{"compound": "gaseous In(allyl)2", "system": "name: bis(allyl)indium", "method": "binary-encounter-Bethe (BEB) theory on G0W0 levels//ωB97X-D3(BJ)", "remark": "not checked against measurements", "total cross section for ionization by electron impact at 8 eV [Å²]": 0.260, "total cross section for ionization by electron impact at 10 eV [Å²]": 1.16, "total cross section for ionization by electron impact at 12 eV [Å²]": 2.35, "total cross section for ionization by electron impact at 15 eV [Å²]": 4.87, "total cross section for ionization by electron impact at 20 eV [Å²]": 9.49, "total cross section for ionization by electron impact at 30 eV [Å²]": 16.0}
{"compound": "gaseous MoH", "system": "name: molybdenum monohydride", "method": "binary-encounter-Bethe (BEB) theory on G0W0 levels//ωB97X-D3(BJ)", "remark": "not checked against measurements", "total cross section for ionization by electron impact at 8 eV [Å²]": 0.0571, "total cross section for ionization by electron impact at 10 eV [Å²]": 0.815, "total cross section for ionization by electron impact at 12 eV [Å²]": 1.95, "total cross section for ionization by electron impact at 15 eV [Å²]": 3.43, "total cross section for ionization by electron impact at 20 eV [Å²]": 5.14, "total cross section for ionization by electron impact at 30 eV [Å²]": 6.83}
{"compound": "gaseous Mn(OH)(Me-amd)", "system": "name: (N,N'-dimethylacetamidinato)(hydroxo)manganese", "method": "binary-encounter-Bethe (BEB) theory on Hartree-Fock orbitals with an ωB97M-V threshold", "remark": "not checked against measurements; its ionization threshold is unsure", "total cross section for ionization by electron impact at 8 eV [Å²]": 0.0682, "total cross section for ionization by electron impact at 10 eV [Å²]": 0.477, "total cross section for ionization by electron impact at 12 eV [Å²]": 0.995, "total cross section for ionization by electron impact at 15 eV [Å²]": 2.45, "total cross section for ionization by electron impact at 20 eV [Å²]": 6.01, "total cross section for ionization by electron impact at 30 eV [Å²]": 11.7}
{"compound": "gaseous TaF2(OH)", "system": "name: difluoro(hydroxo)tantalum", "method": "binary-encounter-Bethe (BEB) theory on G0W0 levels//ωB97X-D3(BJ)", "remark": "not checked against measurements", "total cross section for ionization by electron impact at 8 eV [Å²]": 0.245, "total cross section for ionization by electron impact at 10 eV [Å²]": 0.881, "total cross section for ionization by electron impact at 12 eV [Å²]": 1.42, "total cross section for ionization by electron impact at 15 eV [Å²]": 2.14, "total cross section for ionization by electron impact at 20 eV [Å²]": 3.81, "total cross section for ionization by electron impact at 30 eV [Å²]": 6.36}